Computed values

Within r2SCAN+rVV10, the reaction O-Sn(NMe2)3* + H2 → O-SnH(NMe2)2* + HNMe2 (co-reactant's ligand exchange; following O-H* + Sn(NMe2)4 → O-Sn(NMe2)3* + HNMe2; the grafted Sn is bonded to one O of the surface) on α-cristobalite SiO2(101) with 4.9 single silanols per nm² (1.63 nm² cell) is found to have a position of the slab's highest filled level on the vacuum scale prior to the reaction step of -5.10 eV, a lowest unoccupied eigenvalue of the slab prior to the step (E_vac = 0) of -1.63 eV and a Δμz per cell at the TS relative to the surface before reaction (z along the outward normal) of -0.18 e Å.